Task: estimate the HSE06 result for orthorhombic ordered Ga0.75Al0.25N (Pmn2_1).
Answer: formation energy per atom -0.7 eV/atom

Q: What does r²SCAN give for trigonal Nd6U12Pt23 (P-3)?
A: The formation energy per atom is -1.0 eV/atom.

Q: What does r²SCAN give for TiMoTc2 (Fm-3m)?
A: The formation energy per atom is -0.4 eV/atom.

Q: What does r²SCAN give for tetragonal RhPdCu2ZnAl3 (P4mm)?
A: The ρ is 7.60 g/cm³, the energy above the convex hull of competing phases is 36 meV atom⁻¹, the cohesive energy is 4.30 eV/atom and the electronic DOS g(EF) is 0.32 per eV per atom.

Task: estimate the r2SCAN+rVV10 result for rhombohedral Y4Bi3S (R-3m).
Answer: volume per atom 28 A^3/atom

Task: estimate the r²SCAN result for cubic Ti6IrSi (Pm-3).
Answer: formation energy per atom -0.5 eV/atom

Q: What does r2SCAN+rVV10 give for rhombohedral WSi2N4 (R3m)?
A: The volume per atom is 10 A^3/atom.

Task: estimate the r²SCAN result for orthorhombic TaMnB (Pnma).
Answer: elastic shear modulus 169 GPa and elastic modulus 412 GPa

Q: What does r2SCAN+rVV10 give for trigonal Y4O4NF (P-3m1)?
A: The ρ is 5.37 g/cm³ and the cohesive energy is 6.96 eV/atom.

Task: estimate the r²SCAN result for LiNbO3-type LiUO3.
Answer: elastic shear modulus 59 GPa and elastic modulus 147 GPa

Q: What does r2SCAN+rVV10 give for interstitial Ag in MgCd2Te3 (Cc)?
A: The volume change on inserting one Ag atom is 19.7 Å³ and the change in total magnetic moment of the cell on adding one Ag atom is 0.00 μ_B.

Q: What does r²SCAN give for cubic Sc3NbCN3 (I-43m)?
A: The total magnetic moment per atom is 0.0 μB per atom.

Q: What does r2SCAN+D4 give for trigonal Sc6NbTe7I7 (P321)?
A: The total magnetic moment per atom is 0.0 μB per atom.

Q: What does HSE06 give for rhombohedral ordered Cd0.5Zn0.5SnO3 (R3)?
A: The calculated lowest direct bandgap is 2.73 eV and the bandgap calculated with spin–orbit coupling (SOC) is 2.72 eV.

Q: What does the study of a defect (r2SCAN+rVV10, against HSE06's band edges) give for an O substitutional on N in tetragonal Zn2InSbN4 (I-4)?
A: The defect formation energy at mid-gap under the most favorable growth conditions is -0.18 eV.

Q: What does the study of doping limits (r2SCAN, against HSE06's band edges) give for orthorhombic ordered GaSb0.5As0.5 (Pmc2_1)?
A: The p-type Fermi-level pinning energy above the valence-band maximum is -1.08 eV and the n-type pinning energy below the CBM is -0.44 eV.